Computed values

The model's only Ta atom bonded to four O and one N in the amorphous Ta2O5 in a stack of TiN(001)/a-Ta2O5/TiN(001) MIM structure was studied in PBEsol on r2SCAN geometries (remark: atoms' shifts narrowly missed their lab check; one small model of the interface; the shift's zero is unsure by a few tenths of an eV), where its initial-state Ta 4f binding-energy shift (relative to the mean line 3 to 5.5 Å from the metal in the amorphous Ta2O5) equals 0.08 eV.